Task: estimate the HISS result for a Zn-for-Si substitution in zincblende SiC (overall spin moment 2 μB when the defect charge is 0, 1 μB when it is -1) (remark: from an extrapolated curve; such barriers missed their lab check, and real ones can be far lower).
Answer: classical electron trapping barrier from configuration-coordinate potential energy curves, defect charge 0 before capture 0.92 eV and classical barrier for hole capture at charge state -1 (configuration-coordinate diagram) 0.33 eV